First-principles data

With GGA-PBEsol, we obtain for MgZnO2 (R3m) (-3% uniaxial strain along [11-20]) an energy relative to the unstrained cell of 4.367 meV/atom and a uniaxial stress, positive in tension of -3.887 GPa. Calculations on HfPtNi2 (P4/mmm, #123) (in the unit cell of HfPtPd2) with GGA-PBEsol (remark: without LO-TO splitting) yield a highest zone-center phonon of 162 cm-1. With LDA, we obtain for NbRhAl2 (P4/mmm, #123) a density of states within about 0.2 eV of the Fermi level of 0.385 states/eV per atom and a mean Fermi velocity of 4.873 10⁵ m/s. With PBEsol+SOC, we obtain for CoNi3Ag2 (P2/m, #10) a magnetic moment of 0.55 μB/atom. With r²SCAN, we obtain for L21 GdPd2In a magnetic moment of 1.83 μB/atom. Calculations on LaRuIrB2 (I-4m2) (on the lattice of LaRuCoB2) with HSE yield a calculated band gap of 0.00 eV. With HISS, we obtain for monoclinic Cu2GeS3 (Cc) a volume of 18.4 Å³/atom. With r2SCAN+D3(BJ), we obtain for BaCaCdTe3 (Cmcm, #63) a mean electronic relative permittivity of 6.417 and a long-wavelength refractive index (mean over directions) of 2.533.